Task: estimate the RPBE ΔSCF on r2SCAN+rVV10 geometries result for a surface Al atom (bonded to 6 Ru and 3 Al, and to 2 C and Cr of the adsorbate; 0.1 Å below the adsorbate-free surface's top heavy atom; one of 2 alike) beside intact adsorbed Cr(CO)6 on bare RuAl (110) substrate (adsorbed at an areal density of 1.00/nm²) (remark: its lab check passed, but had no case like this; at best metastable, as a reacted form is lower).
Answer: Al 2p3/2 BE shift from the substrate signal 0.69 eV

Q: What does r2SCAN with semicore states give for an In atom (bonded to 6 O at 2.07 to 2.50 Å) in amorphous oxide of In and Zn in the atomic ratio 5:1 (quenched structure 2, no defects) (remark: such values missed their lab check, which had only other elements; a learned potential made the glass; the sign means little, as η is near 1)?
A: The quadrupole coupling constant C_Q of ¹¹⁵In is 255 MHz.

Q: What does LDA on r2SCAN+rVV10 geometries give for a short-circuited W(110)/Hf0.5Zr0.5O2(001)/W(110) capacitor with a polar Pca2_1 film (single-domain ordered-alloy slab with 6 cation planes, bcc tungsten strained to fit it, atomically abrupt interfaces, polarization measured from the cubic fluorite structure) (remark: the same calculation in HSE06 missed its lab check; the film is so thin that its interfaces distort its middle)?
A: The electron Schottky barrier height with polarization pointing away from the interface is 1.28 eV, the electron barrier height for polarization directed toward the interface is 1.50 eV, the EF − EV at the interface that the polarisation points away from is 2.75 eV and the hole barrier height for polarization directed toward the interface is 2.53 eV.

Q: What does HSE06 on r2SCAN geometries give for C-substituted Si3Ge (P-4m2, 12.5% of the Ge sublattice, dopant concentration 1.5×10²¹ cm⁻³) (long-range-ordered alloy, regularly spaced neutral dopants, constrained to the pristine r2SCAN cell, no SO coupling) (remark: not checked against measurements)?
A: The free carriers per dopant in the host bands is 0.00, the calculated Eg (undoped host) is 0.905 eV and the calculated energy gap between the highest occupied and lowest unoccupied bands of the doped cell on the k-point mesh is 0.916 eV.

Task: estimate the scalar-relativistic MP2 result for an isolated neutral Fe–Se atom pair (zero of energy at infinitely separated atoms, lowest electronic state obtained) (remark: not checked against measurements).
Answer: V(r = 0.9 Å) 168.5 eV, V(r = 1.1 Å) 60.54 eV, V(r = 1.2 Å) 36.31 eV, V(r = 1.5 Å) 6.946 eV, V(r = 1.6 Å) 3.175 eV and V(r = 1.8 Å) -0.898 eV

Task: estimate the a collision-limit estimate on r2SCAN-D4//PBE0-D3(BJ) with Lindemann falloff result for the gas-phase reaction AlClF2 → AlF2 + Cl (remark: not checked against measurements).
Answer: upper-limit log10 k (k in s⁻¹) at 300 °C with 100 Pa of N2 as bath gas -29.8

Q: What does PBEsol ΔSCF on r2SCAN+rVV10 geometries give for a Zn atom (in C2H5Zn; bonded to C, and to 3 Ru of the surface) of the adsorbed product of the step ZnEt2 → ZnEt* + Et* on Ru(0001) surface with a 1/4 ML p(2×2) oxygen adlayer in hcp hollow sites (adsorbed at an areal density of 0.99/nm²) (remark: its lab check passed, but had no case like this; its calibration, in a metal, may not carry over; the product may have lower forms)?
A: The Zn 2p3/2 core-level binding energy relative to EF (calibrated against one experimental peak) is 1021.06 eV.

Q: What does DFT (r2SCAN) give for a tantalum interstitial defect in sinoite (Si2ON2) (remark: this charge state isn't settled)?
A: The r_min(Ta–O), charge state q = +2 is 2.20 angstrom.